orthorhombic barium hafnium sulfide (space group Cmcm) | HSE06 | theoretical widest gap near the Fermi level 1.281 eV | theoretical gap between filled and empty levels 1.281 eV
monoclinic potassium cadmium nitride K2CdN12 (space group C2/m), neutral V_N (site 4 of 6), supercell of 45 atoms | DD-r²SCANH (remark: doubtful) | theoretical widest gap near the Fermi level 3.327 eV
BiSb3Se4Te2, P_Te (next to 1 Bi and 5 Sb) in a sheet, 1 in every 4 substituted | r²SCAN | theoretical widest gap near the Fermi level 0.927 eV | theoretical gap between filled and empty levels 0.000 eV
trigonal WMoS2Te2 (space group P-3m1), neutral V_Te (site 2 of 2), supercell of 48 atoms | r²SCAN0 | theoretical widest gap near the Fermi level 0.338 eV | theoretical gap between filled and empty levels 0.338 eV
hexagonal calcium gallium arsenide CaGa2As2 (space group P6_3/mmc), Bi_As, doped with 6.25% bismuth | evGW0@r²SCAN | theoretical widest gap near the Fermi level 0.482 eV | theoretical gap between filled and empty levels 0.482 eV
monoclinic zirconium orthogermanate (space group C2/c), Sc_Zr, 1 in every 4 substituted | r²SCAN | theoretical widest gap near the Fermi level 4.441 eV | theoretical gap between filled and empty levels 0.000 eV
triclinic lithium aluminum molybdate (space group P-1) | SCAN+rVV10 | theoretical widest gap near the Fermi level 4.208 eV | theoretical gap between filled and empty levels 4.208 eV
CsHPtF6 (space group C2), Ga substituting for Pt, 1 in 4 | r²SCAN+rVV10 | theoretical widest gap near the Fermi level 2.813 eV | theoretical gap between filled and empty levels 0.000 eV
hexagonal CdZn2S2Se (space group P6_3mc), neutral V_Se, supercell of 48 atoms | HSE06 | theoretical widest gap near the Fermi level 1.933 eV | theoretical gap between filled and empty levels 1.933 eV
alpha-dimagnesium tricarbide | LDA | theoretical widest gap near the Fermi level 1.555 eV | theoretical gap between filled and empty levels 1.555 eV
CuMoO4-III (space group P-1) | r²SCAN (remark: not the ground state) | theoretical widest gap near the Fermi level 0.714 eV | theoretical gap between filled and empty levels 0.714 eV
rhombohedral chromium molybdenum fluoride CrMoF6 (space group R-3) | PBEsol | theoretical widest gap near the Fermi level 0.741 eV | theoretical gap between filled and empty levels 0.741 eV